DFT results

monoclinic hafnium(IV) oxide, H-N pair (H_i–N_O), charge -1, spin 1/2, on the O site with 3 Hf at a mean 2.08 Å, about C1 symmetry, nucleus: Hf with 7 O at 2.08 to 2.25 Å, 3.26 Å from the atom with the most spin by DD-PBE0 on HSE06 geometries (remark: hardly checked against measurements for such a metal; this charge is never the stable one; the orbital term is left out, and may be large; the isotropic part lacks core polarization) => isotropic ¹⁷⁷Hf hyperfine coupling a -20.3 MHz, axial ¹⁷⁷Hf hyperfine coupling b (A∥ = a + 2b) 5.86 MHz